First-principles data

crystal & space group & functional & remark & mixing energy relative to RaSr2Se3 and RaBa2Se3 in the P-3m1 structure [meV atom⁻¹] \\
\hline
RaBaSrSe3 & C2/m & r2SCAN+SOC & doubtful: it includes the strain energy of another functional's geometry & 11.10 \\